Calculated properties

| compound | space group | system | theory | remark | electron band mass [m_e] |
|---|---|---|---|---|---|
| Mg4MoW3N8 | Imm2, #44 | - | GGA-PBEsol | - | 0.58 |
| PbGeI4 | C2/m, #12 | two-dimensional structure, 4 layers | r²SCAN+rVV10 | doubtful: the result may have an error that comes from the set-up or the analysis | 0.26 |
| MgGa2Se3Te | C2, #5 | - | SCAN | - | 0.22 |
| Cd4TeS2Se | Cm, #8 | - | OFR2 | - | 0.10 |
| CaBiO2I | Cmcm, #63 | - | GGA-PBEsol | - | 0.61 |
| Ba2Hf3O8 | C2/m, #12 | - | OFR2 | - | 0.69 |
| ZnSnO3 | C2 | - | GGA-PBEsol | - | 0.22 |
| In2Al3P3As2 | Imm2 | - | GGA-PBEsol | - | 0.16 |
| Mg2CdSe3 | Cc, #9 | - | HSE | - | 0.19 |
| PbMn2Br6 | C2/m | - | HISS | - | 0.76 |
| Ag2GaBO4 | I-4, #82 | - | GGA-PBEsol | - | 0.27 |
| NaAgCd2In2S6 | Pm, #6 | - | MVS | - | 0.23 |
| InAl4P3Sb2 | R3m | - | GGA-PBEsol | doubtful | 0.37 |
| In3Ga2P4Sb | Cm, #8 | - | GGA-PBEsol | - | 0.04 |
| RbZnInAs2 | C2/m, #12 | - | GGA-PBEsol | - | 0.09 |
| Ti4Mn4Co4SnGe3 | P-43m | - | r²SCAN+rVV10 | - | 2.34 |
| Na3Li2SbO5 | Cm | - | GGA-PBEsol | - | 0.40 |
| In4Hf2SnO12 | P1, #1 | - | GGA-PBEsol | - | 0.26 |
| Li2TeCl6 | P-31m, #162 | two-dimensional structure, 2 layers | HISS+SOC | - | 1.43 |
| InGa3AlP4Sb | Pm, #6 | - | MS0 | doubtful: the gap is so narrow that the bands may be inverted | 0.12 |
| KAgLa2Cd2F12 | P-6, #174 | - | HSE | - | 0.56 |
| MgTa2Se4 | Pnnm, #58 | - | GGA-PBEsol | - | 0.50 |
| W3Se5Te | Cm, #8 | - | r²SCAN+D3(BJ) | - | 0.68 |
| RbKH2I4 | I422, #97 | - | r²SCAN-L | - | 0.80 |